Calculated properties

HfS3 in #63 (biaxial ε∥ = +1%, (010) plane) was studied in LDA, where its calculated electronic band gap equals 0.82 eV. As measured, unstrained HfS3 (ZrSe3 type, P21/m) has an optical gap of 2.8 eV (optical absorption). Within HSE06, MgSr3Ba4Ge4 in #6 (biaxial ε∥ = +0.75%, (001) plane) is found to have a calculated electronic band gap of 0.50 eV. Ca2NbN3 in C2/c (-2% biaxial strain in the (010) plane) was studied in r²SCAN, where its calculated electronic band gap equals 2.51 eV. Within HSE06, Li2TeF6 in #163 is found to have a calculated electronic band gap of 4.89 eV. Nb5Te4 in I4/m (+1% biaxial strain in the (001) plane, other dimensions held) was studied in r²SCAN, where its calculated electronic band gap equals 0.00 eV. Within TPSS, ordered Mg2Si0.5Ge0.5O4 in #216 (+1.5% biaxial strain parallel to (001), zero out-of-plane strain) is found to have a calculated electronic band gap of 3.91 eV. Within HSE06, LuScNb2Si2 in Ima2 is found to have a calculated electronic band gap of 0.00 eV. Ca2B2SiO7 in P-421m (+2% uniaxial strain along [100]) was studied in evGW@r2SCAN, where its calculated electronic band gap equals 9.23 eV. Au8Mg3 in C2/m was studied in HSE06, where its calculated electronic band gap equals 0.00 eV. Ni2AgSn in Ama2 was studied in HSE06, where its calculated electronic band gap equals 0.00 eV. Within r²SCAN, In4Ga3As4Sb3 in #160 (pressure: 2 GPa) is found to have a calculated electronic band gap of 0.28 eV. L12 Rh3V (biaxial ε∥ = +1.6%, (111) plane) was studied in M06-SX, where its calculated electronic band gap equals 0.00 eV.